the Bethe-Salpeter equation (on r²SCAN's bands) run on Na2PdH4 in P4/mmm finished: BSE binding energy of the lowest singlet exciton = 0.483 eV, energy separation from S1 to the first bright excitonic state = 0.000 meV, total oscillator strength f_tot of the first bright exciton = 4.19 per nm³, f_osc (first bright exciton, optimal polarization) = 12.6 per nm³